{"compound": "interstitial O near the interface of SiO2 on 4H-SiC(1-100)", "system": "1.8 Å into the 4H-SiC from interface 2, bonded to 1 C + 1 Si at charge +2, bonded to 3 Si at charge -2", "method": "TASK", "remark": "one site in one model; a metastable level in HSE06; includes a wider rearrangement of the stack; the same calculation in HSE06 missed its lab check", "E(-1/-2) − EV in terms of the 4H-SiC valence band edge [eV]": 1.96}